At the HSE06@PBE level, Pb2HfGeSi2N8 (space group Cm, no. 8) (on the lattice of Sn2HfGeSi2N8) shows a theoretical energy band gap of 1.52 eV.

According to PBEsol, zinc-blende SiGe (space group F-43m, no. 216) (-0.75% biaxial strain in the (001) plane) has a density ρ of 3.934 g/cm3, an average nearest-neighbour interatomic distance of 2.399 angstrom, a minimum first-shell distance around Ge of 2.399 angstrom, a maximum distance from Ge to its first-shell neighbors of 2.399 angstrom and a strain perpendicular to the (001) plane of 0.580 %.

At the r2SCAN level, Pt2GeSi (space group P4/mmm, no. 123) (at 8 GPa) shows a volume per atom of 14.7 Å3/atom.

According to optB88-vdW, WTiMo2Se8 (space group Pmm2, no. 25) has a density of electronic states g(E) within roughly 0.4 eV on either side of the Fermi level of 0.355 states/eV per atom.

At the r2SCAN level, thiospinel NiCo2S4 (remark: doubtful: it includes the strain energy of another functional's geometry) shows a formation enthalpy of -0.56 eV per atom.

At the PBEsol level, MgNb2O6 (space group P2/c, no. 13) shows a harmonic average of the effective mass of holes over crystal directions of 3.136 mₑ and a relative energy vs. Pbcn ordering of 88.08 meV/atom.

At the PBE level, CdHgS2 (space group R3m) (remark: doubtful: the gap is so narrow that the bands may be crossed or inverted) shows a theoretical energy band gap of 0.11 eV.

According to r2SCAN, WGeSi (space group I4mm, no. 107) (at 3 GPa) has a lowest ω_opt(Γ) (< 0 if imaginary) of 190.4 1/cm.

At the PBEsol level, Co2GeSi (space group P4/mmm, no. 123) shows a density of electronic states g(E) within roughly 0.2 eV on either side of the Fermi level of 0.856 states/eV per atom, a mean Fermi velocity ⟨vF⟩ of 2.770 10⁵ m/s, a spin polarisation near the Fermi level of -52.19 % and a largest atomic spin magnetic moment of 0.590 μ_B.

According to PBE, Eu2GaAl3 (space group R-3m, no. 166) has a largest atomic spin magnetic moment of 6.711 μ_B.

At the PBEsol level, InAlO3 (space group R32) shows a lowest ω_opt(Γ) (< 0 if imaginary) of 149.2 1/cm.

At the PBE level, MgSi3 (space group P-6m2, no. 187) shows a volume per atom of 16.6 Å3/atom.

At the PBE+D3 level, w-InN shows a lowest ω_opt(Γ) (< 0 if imaginary) of 79.41 1/cm.

At the RPBE level, Sc2Ge2Te5 (space group P-3m1, no. 164) (remark: doubtful: it includes the strain energy of another functional's geometry) shows a formation enthalpy of -0.65 eV per atom.

At the PBE+D3(BJ) level, BiVC2 (space group P63mc, no. 186) (+2.4% biaxial strain in the (0001) plane) shows a lowest ω_opt(Γ) (< 0 if imaginary) of -25.98 1/cm.

According to PBEsol, In3Al2P5 (space group R3m, no. 160) (+0.8% uniaxial strain along [0001]) has an average lateral strain of -0.183 %.